Simulation summary

According to SCAN, Cd3NiAu2 (P4/mmm) has a density of states within about 0.4 eV of the Fermi level of 0.374 states/eV per atom. According to r²SCAN, a neutral O interstitial in Y8As4PSe3 (R-3m) (32-atom cell) has a density of states within about 0.4 eV of the Fermi level of 0.224 states/eV per atom. At the HSE level, NbWS3Se (P3m1) shows a density of states within about 0.4 eV of the Fermi level of 0.325 states/eV per atom. At the HSE12s level, V3B2 (P4/mbm) shows a density of states within about 0.4 eV of the Fermi level of 0.247 states/eV per atom.